| Formula | System | Functional | Remark | Mean d(S-Si) of the bonds to the surface [Å] | Average Bader charge on each molecule's largest adsorbed fragment [e] | Δμ per cell vs. the uninhibited surface (positive for positive end outward) [e Å] |
|---|---|---|---|---|---|---|
| amorphous Si3N4 with 4.3 F and 4.3 NH per nm² | inhibitor layer of butanethiol (bound by BuSH → C4H9S* + H*, opening a bond of the surface), 1.16 nm² cell, 0.9 molecules per nm² | r2SCAN+rVV10 | one patch of a glass that a learned potential made; sensitive to the site; the slab has a lower form; this layer may not form | 2.10 | -0.69 | 0.21 |